## Ba3In2O5Se [P4/mmm, no. 123], Bi_Se, 1 in 4
B3PW91 results
remark: doubtful: differences from other cells or methods may come from unequal k-meshes, smearings or other settings
maximum atom-resolved spin moment: 0.356 μB

## copper chromium disulfide [R3m, no. 160], (11-20)-oriented surface, 6.9 Å film
r2SCAN results
maximum atom-resolved spin moment: 3.085 μB

## Br6Cs2NaTi, thin film exposing the (110) face, about 8 Å thick
r2SCAN results
maximum atom-resolved spin moment: 0.899 μB

## lutetium fluoride [Pm-3m, no. 221], neutral H_i, 32-atom cell
r2SCAN results
remark: doubtful
maximum atom-resolved spin moment: 0.903 μB

## Pt3S2Se6V, freestanding sheet
mBEEF results
maximum atom-resolved spin moment: 1.478 μB

## Sr3NiPtO6 [R-3c]
r2SCAN+rVV10 results
maximum atom-resolved spin moment: 1.656 μB

## Cr3KO8 [P-1, no. 2]
PBEsol results
remark: doubtful: it relaxed to a cell whose proportions differ from the given one's by over 8%
maximum atom-resolved spin moment: 2.125 μB

## HfMoO6Zr [P1, no. 1]
SCAN+rVV10 results
maximum atom-resolved spin moment: 1.729 μB

## Cs3F6Ir [C2/m, no. 12], neutral F_i, 30-atom cell
r2SCAN+D3(BJ)-ATM results
remark: doubtful: differences from other cells or methods may come from unequal k-meshes, smearings or other settings
maximum atom-resolved spin moment: 0.466 μB

## CuC4N2H4Cl2, freestanding sheet
r2SCAN+D3(BJ)-ATM results
maximum atom-resolved spin moment: 0.611 μB

## spinel nickel germanate
PBEsol+U results
maximum atom-resolved spin moment: 1.686 μB
measured: ordered moment = 2.2 μB (cubic, for Ni, 4.2 K)

## Fe2O3Pr2Se2 [I4/mmm, no. 139]
HSE06 results
maximum atom-resolved spin moment: 3.289 μB

## HfCrRuAl [F-43m], (110) surface, 6.6 Å film
AM05 results
maximum atom-resolved spin moment: 3.201 μB

## Mn2O6SnZn [R3, no. 146]
r2SCAN+rVV10 results
maximum atom-resolved spin moment: 4.043 μB

## CrN4NbTi2 [R3m, no. 160], neutral N_i, 32-atom cell
HSE06 results
maximum atom-resolved spin moment: 2.459 μB

## double perovskite La2NiO6Ti, (010)-oriented surface, 8.3 Å film
optPBE-vdW results
maximum atom-resolved spin moment: 1.523 μB

## ScNi2AsO6 [R3]
TASK results
maximum atom-resolved spin moment: 1.640 μB

## F5K2Ti [Immm, no. 71], (100)-oriented surface, 8.0 Å film
HSE06 results
maximum atom-resolved spin moment: 0.776 μB

## Cr3O8Zn2 [C2/m, no. 12], (100)-oriented surface, 9.5 Å film
HSE06 results
maximum atom-resolved spin moment: 1.827 μB

## MgS8V4 [F-43m, no. 216], (001)-oriented surface, 4.9 Å film
PBEsol results
maximum atom-resolved spin moment: 1.298 μB

## Rb2VSe5 [C2], (001) surface, 14.8 Å film
HSE06 results
remark: not the ground state
maximum atom-resolved spin moment: 0.153 μB

## CoF6Rh [R-3, no. 148]
HISS results
maximum atom-resolved spin moment: 2.707 μB

## FNaO4PY [C2/m, no. 12], Hf_Y, 1 in 4
r2SCAN+D3(BJ) results
remark: doubtful: differences from other cells or methods may come from unequal k-meshes, smearings or other settings
maximum atom-resolved spin moment: 0.502 μB

## Ba3Ge2NiO8 [P-3m1, no. 164]
PBEsol results
maximum atom-resolved spin moment: 1.599 μB